[PBEsol+SOC] tetragonal CeIrGe3 (100) surface (I4mm, tetragonal), 4.4 Å thick layer: net moment = 0.04 μB/atom
[DFT (LDA)] monoclinic AgHg2GaSe3S (Cm, monoclinic) (remark: doubtful: it includes the strain energy of another functional's geometry): energy of formation = -0.32 eV/atom
[DFT-PBEsol] Co2Pt3Ni (P-3): lattice constant a = 5.292 Å, lattice constant c = 6.445 Å
[r2SCAN+SOC] HfPdIn (P-62m), (10-10) surface, 13.1 Å film (remark: doubtful: it includes the strain energy of another functional's geometry): surface energy = 1.78 J/m2
[DFT-r2SCAN] La2FeSnO6 (R-3) (remark: not the ground state): lattice constant a = 5.810 Å, lattice constant c = 13.41 Å, density = 6.966 g/cm³, mean distance to the nearest neighbour = 2.127 Å, shortest distance between two atoms = 2.056 Å
[DFT-r2SCAN] tetragonal ordered AlZrTe0.25Se0.75 (I4mm, tetragonal): volume = 21.4 Å³/atom
[HISS] tetragonal Co3Pt4Cu (P4/mmm, tetragonal) (remark: doubtful: the cells may be in different spin or electronic states, so their differences needn't come from the stated change): density of states within about 0.2 eV of the Fermi level = 0.353 states/eV per atom, spin polarisation near the Fermi level = -37.20 %, largest spin moment on one atom = 2.491 μB
[vdW-DF] trigonal RhCoCu2Al6 (11-20) surface (P3m1, trigonal), 4.1 Å thick layer: work function = 4.30 eV
[M06-SX] triclinic yttrium diselenide (P-1, triclinic): calculated band gap = 2.67 eV
[AM05] monoclinic MoSn3S4Te4 (Cm, monoclinic): density of states within about 0.4 eV of the Fermi level = 0.502 states/eV per atom
[r2SCAN+SOC] GeSi3C3Sn (Amm2), (010) surface, 6.9 Å film (remark: doubtful): density of states within about 0.2 eV of the Fermi level = 0.404 states/eV per atom
[DFT-PBEsol] NbAu4, (0001) slab, slab thickness ca. 12 Å, Miller indices {111} in the underlying cubic lattice, Ni substitution at the outermost Au positions (remark: doubtful): net moment = 0.23 μB/atom
[DFT-r2SCAN] trigonal SrPt2CuSi2 (10-10) surface (P-3m1, trigonal), 7.2 Å thick layer: work function = 4.29 eV
[MS-B86bl] wurtzite-stannite Cu2HgSiS4, Ru dopant on a Cu site, on 1 of 8 sublattice sites: calculated widest gap near the Fermi level = 0.239 eV, calculated gap between filled and empty levels = 0.239 eV
[DFT (LDA)] KGeCl3 (P21/m): calculated widest gap near the Fermi level = 3.475 eV, calculated gap between filled and empty levels = 3.475 eV
[DFT-HSE06] monoclinic SrAgCrSe3 (P2_1/m, monoclinic): energy of formation = -1.08 eV/atom